[HSE06] SnHgSr (space group P63mc): density of states within about 0.2 eV of the Fermi level = 0.085 states/eV per atom
[HSE06] AuLaO2 (space group R-3m): volume = 19 Å³/atom
[LDA] CuNiCaSi2 (space group I-4m2): volume = 15 Å³/atom
[PBEsol] AuMg3N (space group Pm-3m): phonon-limited resistivity at 300 K = 12 μΩ cm
[PBEsol] Sr2Nb2O7 (strontium pyroniobate) (space group Cmc21): lowest optical phonon at the zone centre (negative if imaginary) = 51.30 cm⁻¹
[HSE06] AgCuMg6 (space group I4/mmm): computed band gap = 0.0 eV
[HSE06] Bi2Sb4As3Se3 (space group P-1): computed band gap = 0.0 eV
[rSCAN] Ti4Ru4C3N (space group I4mm): density of states within about 0.4 eV of the Fermi level = 0.525 states/eV per atom
[HSE06] L1₂-ordered AgPt3, biaxially strained by +1.6% in the (001) plane (remark: without LO-TO splitting): top optical phonon = 202 cm-1
[LAK] ordered MgSn0.5Si0.5As2 (space group I-4): computed band gap = 1.7 eV
[HISS] ZrYO2 (space group P4/mmm): computed band gap = 0.0 eV
[SevenNet-0 (machine-learned potential)] FeInSrF6 (space group P3m1): volume = 14 Å³/atom